[r²SCAN+D3(BJ)] fergusonite lutetium niobate (1 1 0), 4.7 Å film: calculated band gap = 4.46 eV
[r2SCAN] cubic iron(II) oxide (FeO) (#225): calculated band gap = 0.00 eV
[rVV10] orthorhombic V2NbWTe8 (#25): calculated band gap = 0.00 eV
[HSE06] tetragonal CaNiCN (1 0 0) (#129), 6.8 Å film: calculated band gap = 0.00 eV
[HSE06] Rh4Ni5, film with its surfaces parallel to the (100) planes, about 8 Å thick ({110} on the underlying cubic axes): calculated band gap = 0.00 eV
[HSE06] orthorhombic SrMgGe3 (0 0 1) (#63), 8.1 Å film: calculated band gap = 0.00 eV
[PBEsol] vanadium tetraphosphide (VP4), film with its surfaces parallel to the (001) planes, about 8 Å thick, with As for the outermost P: calculated band gap = 0.00 eV
[PBEsol] trigonal MgZn2N2 (10-11) (#164), 5.1 Å film: calculated band gap = 0.24 eV
[HISS] monoclinic BaPdIn (0 0 1) (#12), 17.1 Å film: calculated band gap = 0.00 eV
[r2SCAN] tetragonal LaNiGeN (1 0 0) (#129), 3.8 Å film: calculated band gap = 0.00 eV
[TM] tetragonal Ti2MoWCo6Pt6 (#121): calculated band gap = 0.00 eV
[HSE06] hexagonal Hf3Ti3Ge2Si (10-10) (#189), 12.1 Å film: calculated band gap = 0.00 eV